Simulation summary

Sb2Te3, Te primary knock-on atom (PKA), tetradymite structure, bonded to 3 Sb, 140-atom cell at 0 K, at r2SCAN+rVV10's lattice, kicked along [-0.48 1 -0.52 -0.01], 46° from pointing at a bonded neighbour, on a line that passes 0.2 Å from the Te atom 4.3 Å ahead, one trajectory after a recoil of 14.3 eV by HSE06 on r2SCAN geometries (remark: not checked against measurements) => stored energy of the relaxed damage 3.09 eV
HfO2, O primary knock-on atom (PKA), monoclinic baddeleyite structure, axes a < b < c, β = 99°, bonded to 3 Hf, 192-atom cell at 0 K, kicked about 3° off [001], 69° from pointing at a bonded neighbour, on a line that passes 1.0 Å from the O atom 2.6 Å ahead, one trajectory after a recoil of 24.8 eV by PBEsol on r2SCAN geometries (remark: not checked against measurements) => stored energy of the relaxed damage 4.89 eV
Si2N2O, recoiling N atom, sinoite structure, axes c < b < a, bonded to 3 Si, 200-atom cell at 0 K, kicked about 3° off [010], 26° from pointing at a bonded neighbour, on a line that passes 0.6 Å from the N atom 2.8 Å ahead, one trajectory after a recoil of 27.1 eV by PBEsol on r2SCAN geometries (remark: not checked against measurements) => stored energy of the relaxed damage 6.69 eV
SiO2, Si primary knock-on atom (PKA), α-quartz structure, bonded to 4 O, 180-atom cell at 0 K, kicked about 3° off [0001], 42° from pointing at a bonded neighbour, on a line that passes 0.9 Å from the O atom 4.3 Å ahead, one trajectory after a recoil of 46.9 eV by DFT (r2SCAN) (remark: not checked against measurements) => stored energy of the relaxed damage 17.69 eV
cubic AlAs (space group F-43m), Al primary knock-on atom (PKA), bonded to 4 As, 144-atom cell at 0 K, kicked along [0.27 -0.77 1], 48° from pointing at a bonded neighbour, on a line that passes 1.0 Å from the Al atom 3.9 Å ahead, one trajectory after a recoil of 10.9 eV by DFT (r2SCAN) (remark: not checked against measurements) => stored energy of the relaxed damage 5.43 eV
InGaAs2, As primary knock-on atom (PKA), CuAu-ordered zinc blende structure, bonded to 2 Ga and 2 In, 144-atom cell at 0 K, kicked about 3° off [111], 70° from pointing at a bonded neighbour, on a line that passes 2.2 Å from the As atom 3.3 Å ahead, one trajectory after a recoil of 9.95 eV by PBEsol on r2SCAN geometries (remark: not checked against measurements) => stored energy of the relaxed damage 4.67 eV